Calculated properties

Ru(0001) whose terrace holds 1.0 F atoms per nm², etch step *RuO + *F → RuOF(g) (the Ru is an adatom, and takes F from the terrace), A = 1.01 nm² per surface cell | rev-vdW-DF2//r²SCAN+rVV10 (remark: not checked against measurements; a structure isn't fully relaxed) | reaction energy (to the adsorbed products, before desorption): -0.34 eV | reaction energy (to the adsorbed product in its lowest form found): -0.56 eV
NiSi(010) (clean surface, Pnma indexing, b = shortest axis), N atom (bonded to 2 H and C) of intact adsorbed aniline, surface coverage 0.89 nm⁻² | r²SCAN+rVV10 (remark: the thin slab distorts; the surface is metastable, as it has a lower form) | shortest bond length N-H: 1.01 Å | longest bond length N-H: 1.02 Å | bond length N-C: 1.33 Å | height above the adsorbate-free surface's top heavy atom: 2.5 Å
amorphous In-Ga-Zn-O (In:Ga:Zn = 2:1:1), O atom (neighbours In at 2.11 Å (which has 5 O), In at 2.12 Å (6 O), In at 2.21 Å (5 O), In at 2.32 Å (6 O)), defect-free, melt-quenched sample 4, broadened by 1 eV, energy scale aligned to the experimental peak of ZnO | LAK with a full core hole on r²SCAN geometries (remark: not checked against measurements; a learned potential made the glass) | peak cross-section of the O K-edge absorption (1st of 2 peaks): 1.01 Mb | peak cross-section of the O K-edge absorption (2nd of 2 peaks): 0.71 Mb
conversion of adsorbed N2H4 and adsorbed bromine into adsorbed NH2NH and adsorbed HBr on W(110) | optB88-vdW//rev-vdW-DF2 (remark: not checked against measurements) | reaction energy (each species adsorbed separately): 1.14 eV
low-density a-InGaZnO4 model with ρ = 5.24 g·cm⁻³, In atom (bonded to 5 O; 3.73 Å from the defect) at an O vacancy (charge +2; the missing O was bonded to 1 In, 1 Ga and 1 Zn; nearest metals Ga at 2.1 Å, In at 2.4 Å, Zn at 2.4 Å, Zn at 2.8 Å and In at 3.2 Å) | r2SCAN meta-GGA (remark: not checked against measurements; a learned potential made the glass; without the cell's charged background, about 0.2 eV higher per unit of positive charge; with the core hole its sign may differ) | initial-state In 1s binding-energy shift (relative to its element's mean in the defect-free film): 0.12 eV | initial-state In 1s binding-energy shift (relative to the same atom without the defect): 0.03 eV
amorphous In-Ga-Zn-O (In:Ga:Zn = 4:2:3), O atom (neighbours In at 2.04 Å (which has 5 O), In at 2.08 Å (5 O), In at 2.15 Å (6 O)), quench 3, defect-free, rearranged to lower energy, 1 eV broadening, energies calibrated to expt. ZnO peak | LAK with a full core hole on r²SCAN geometries (remark: such values missed their lab check; a learned potential made the glass) | onset of the O K-edge absorption (where the cross-section reaches 0.25 Mb): 531.26 eV | centroid of the O K-edge absorption (over 528 to 548 eV): 538.03 eV | peak energy of the O K-edge absorption (1st of 2 peaks): 533.4 eV | peak energy of the O K-edge absorption (2nd of 2 peaks): 539.2 eV
monoclinic HfO2, space group P21/c, with Ce substituted on 6.25% of the cation sublattice, +1% biaxial strain relative to the polar phase's (001) plane, lowest-energy orientation for this phase, one Hf30Ce2O64 SQS cell | DFT (PBEsol) (remark: not checked against measurements) | mean static permittivity (at fixed strain): 19.8 | static permittivity normal to the film (at fixed strain, with its long axis along the film's normal and its twofold axis in the film's plane): 16.5 | mean optical permittivity: 5.14 | lowest principal static permittivity (at fixed strain): 16.3 | middle principal static permittivity (at fixed strain): 21.1 | highest principal static permittivity (at fixed strain): 22.0
molybdenum disilicide in #139, C11b structure, uniaxial compression along [100], all other stress components relaxed | r2SCAN meta-GGA | stiffness of the softest long-wavelength acoustic wave (at 8% compressive strain): 145.6 GPa | stiffness of the softest long-wavelength acoustic wave (at 10% compressive strain): 123.7 GPa
bare Ru(0001) versus amorphous Si3N4 with 4.3 NH2 and 4.3 NH per nm², initial uptake of bis(2,4-dimethylpentadienyl)ruthenium after the inhibitor aniline (100 Pa; a layer with a one-molecule gap in each cell wherever it stays), precursor at 10 Pa | transition-state theory on r²SCAN+rVV10 (no better than guessing on published processes) (remark: this method missed its lab check on sticking probabilities; first steps on ideal surfaces, not a film's selectivity; one patch of a glass that a learned potential made; the slab has a lower form; this approach missed its lab check on selectivity; uptake on Ru(0001) may be too high) | log10 of the uptake rate on Ru(0001) over that on Si3N4 (150 °C): 13.4 | log10 of the uptake rate on Ru(0001) over that on Si3N4 (250 °C): 10.5 | log10 of the uptake rate on Ru(0001) over that on Si3N4 (350 °C): 8.7
(100) silicon with a 2×1 dimer reconstruction and every dimer atom singly F-terminated, etch step (*Si)2SnF2 + HF(g) → (*Si)SnF3 + *SiH (HF breaking the Sn-Si back bond; once the site has reacted with 1 F2; Sn in place of the reacting Si atom), 1.18 nm² slab model | RPBE//r²SCAN+rVV10 (remark: not checked against measurements) | adsorption energy before reaction (negative if bound): 0.01 eV | reaction energy (from the separated reactants to the product): 0.22 eV
SiH4(ads) → SiH3(ads) + H(ads) on TiSi(210) (Si termination, b < c < a setting) | rev-vdW-DF2 | Si-H distance in the transition state (breaking bond): 2.15 Å | magnitude of the transition state's imaginary frequency (rigid slab): 662 cm-1 | net Bader charge on the adsorbate in the transition state: -0.72 e | zero-point correction to the forward barrier: -0.10 eV
Hf-site Al at the (011) head-to-tail 90° domain boundary in ferroelectric Pca21 HfO2, twin wall (a,b,c) → (a,c,b), defect of charge -1 at fractional coordinates (0, 0, 0) of the nonpolar parent phase, one per 74 Å² of wall, no oxygen leaves its cation tetrahedron as the wall moves | PBEsol on r²SCAN+rVV10 geometries (remark: not checked against measurements; the periodic cell distorts the wall's potential step; the wall slides freely from some places; uncorrected for its images' field, which can attract the wall) | barrier for the wall to step through the defect (easier direction): 0.006 eV | barrier for the wall to step through the defect (harder direction): 0.227 eV | highest overall climb for the wall to pass the defect (easier direction): 0.353 eV | highest overall climb for the wall to pass the defect (harder direction): 0.385 eV
beta-Si3N4 in P63/m, interstitial H, net spin 0 μB at charge +1 and 1 μB at charge 0, in a metastable form at charge +1 | DD-r²SCAN (remark: a lower electronic state was found; one charge is never the lowest (negative U); one vibration describes it poorly; such barriers missed their lab check, and real ones can be far lower) | classical capture barrier from the configuration-coordinate curves (hole capture at charge 0): 0.09 eV
Be-alloyed rock-salt MgO containing 1 Be in place of Mg per 16 formula units, (001) film coherently strained by -2% in plane, Cm space group | r²SCAN+rVV10 (remark: not checked against measurements) | effective coordination number of Be: 3 | largest displacement of Be from its ideal site: 0.49 Å | largest displacement of O from its ideal site: 0.14 Å
appearance of H⁺ from gaseous TeH(NCO) under electron impact (co-products: Te(NCO) + 2 e⁻) | CCSD(T)//ωB97X-D3(BJ) (remark: not checked against measurements) | thermochemical threshold energy at 0 K: 16.19 eV
tungsten trioxide in #14, silicon-on-oxygen substitution (SiO), site 4e (2 × W, mean bond length 1.97 Å) | DD-RSH-CAM (remark: this charge state isn't settled) | distance from the Si atom to its nearest neighbour, O (charge +4): 1.61 Å | displacement of the Si atom from the lattice site (charge +4): 1.42 Å | distance from the Si atom to its nearest neighbour, O (charge +3): 1.61 Å | displacement of the Si atom from the lattice site (charge +3): 1.36 Å
amorphous oxide of Ga and Zn in the atomic ratio 1:1, Ga atom (bonded to 4 O; 3.57 Å from the defect) at an O vacancy holding one H (charge +1; as H on metal; the missing O was bonded to 2 Ga and 2 Zn; nearest metals Zn at 1.8 Å, Zn at 2.0 Å, Ga at 2.5 Å, Zn at 3.0 Å and Ga at 3.0 Å) | r2SCAN meta-GGA (remark: not checked against measurements; a learned potential made the glass; without the cell's charged background, about 0.2 eV higher per unit of positive charge; with the core hole its sign may differ) | initial-state Ga 1s binding-energy shift (relative to its element's mean in the defect-free film): -0.01 eV | initial-state Ga 1s binding-energy shift (relative to the same atom without the defect): -0.10 eV
In-doped wurtzite AlN with In on 8.33% of cation sites, (0001) thin film under -1% biaxial strain, one quasirandom Al44In4N48 supercell | DFT (PBEsol) (remark: the same calculation in r2SCAN+rVV10 missed its lab check) | optical permittivity perpendicular to c: 4.73 | optical permittivity along c: 4.98
(001)-(2×1) surface of Si0.75Ge0.25, hydrogen-terminated away from the reaction site, reaction Si2H6(g) → SiH3* + SiH3* (dissociative adsorption) at the two atoms of one dimer (bare Si and bare Si), lateral cell area of 2.41 nm² | transition-state theory on rev-vdW-DF2//r²SCAN+rVV10 (remark: r2SCAN+rVV10 missed its lab check on barriers; one random arrangement of the alloy) | log10 of the rate of crossing the barrier in s⁻¹ (from the gas at 1 Torr, per free site, 400 °C): 1.1 | log10 of the rate of crossing the barrier in s⁻¹ (from the gas at 1 Torr, per free site, 600 °C): 1.2 | log10 of the rate of crossing the barrier in s⁻¹ (from the gas at 1 Torr, per free site, 800 °C): 1.4 | log10 of the rate of crossing the barrier in s⁻¹ (from the gas at 1 Torr, per free site, 1000 °C): 1.5 | log10 of the rate constant of crossing the barrier in s⁻¹ (from the adsorbed state, 400 °C): 9.2 | log10 of the rate constant of crossing the barrier in s⁻¹ (from the adsorbed state, 600 °C): 9.9
dissociation of SiI2N(C(CH3)(NCH3))(CH3)* into SiIN(C(CH3)(NCH3))(CH3)* and I* on Ru/Si-terminated RuSi(110) (CsCl structure) | harmonic transition-state theory on rev-vdW-DF2 (remark: this method missed its lab check on barriers; the saddle has no imaginary mode on a rigid slab) | log10 of the forward rate constant in s⁻¹ (200 °C): 9.9 | log10 of the forward rate constant in s⁻¹ (300 °C): 10.4 | log10 of the forward rate constant in s⁻¹ (400 °C): 10.7 | log10 of the backward rate constant in s⁻¹ (300 °C, per site at unit coverages): 6.8
gaseous CrBr⁻, septet, anion of: chromium monobromide | ωB97X-D3(BJ) (remark: a ground state's spin is unsure) | Cr-Br distance: 2.559 Å
surface dissociation step CH3CHCHC(CH3)O* + * → CH3CCHC(CH3)O* + H* on Al/Ni-terminated NiAl(110) | rev-vdW-DF2 | C-H distance in the transition state (breaking bond): 1.92 Å | magnitude of the transition state's imaginary frequency (rigid slab): 601 cm-1 | net Bader charge on the adsorbate in the transition state: -1.57 e | zero-point correction to the forward barrier: -0.16 eV
tetragonal barium titanate in #99, boron-on-oxygen substitution (BO), 1b site, 2-fold coordinated by Ti, average neighbour distance 2.05 Å, at the chemical potentials giving the lowest formation energy, μ_B = -0.75 eV and μ_O = -4.61 eV referenced to the elements | r²SCAN with HSE06 band edges (remark: the perfect host is probably unstable at 0 K; not converged with the cell's size; not checked against measurements) | formation energy with Fermi level at valence band top (charge -2): 10.87 eV
an isolated pair of neutral S and Tc atoms, lowest electronic state found, classical scattering by the repulsive part of the potential, S striking Tc at rest, by laboratory energy | scalar-relativistic r²SCAN (remark: not checked against measurements) | nuclear stopping cross section (at 133 eV): 184 eV Å² | nuclear stopping cross section (at 398 eV): 345 eV Å² | nuclear stopping cross section (at 1327 eV): 587 eV Å² | nuclear stopping cross section (at 3982 eV): 850 eV Å²